DFT results

amorphous Al0.9Hf0.1O1.55 on Si3Ge was studied in r2SCAN meta-GGA (remark: a learned potential made the glass; this method failed its lab check), where its volumetric mass density of the gate dielectric equals 3.883 g/cm^3 and its high-frequency dielectric constant of the insulator equals 2.891.